{"compound": "gallium phosphide", "system": "hydrogen–oxygen complex (H_i–O_P), charge 0, C3v symmetry, atom: the defect's O, with 1 H and 3 Ga as neighbours", "method": "r2SCAN", "remark": "the cell may be too small", "Einstein frequency along the stiffest axis (all other atoms fixed) [1/cm]": 426, "Einstein wavenumber along the intermediate principal axis (all other atoms fixed) [1/cm]": 425, "Einstein wavenumber along the softest principal axis (all other atoms fixed) [1/cm]": 293}